With LAK + Landauer transport, we obtain for the Σ59 (553)[1-10] symmetric tilt grain boundary in CsCl-type NiAl (remark: the same calculation in r2SCAN missed its lab check on pure metals' clean boundaries) a RA product of 0.861 fΩ m², a mean electron reflection probability of 47.8 % and a Landauer conductance per unit area of 0.5549 ×10¹⁵ S/m².